Computed values

At the PBE+D3(BJ) level, alpha-PbO (space group P4/nmm) (-0.5% biaxial strain in the (001) plane) (remark: doubtful) shows a strain normal to the (001) plane of 0.533 %.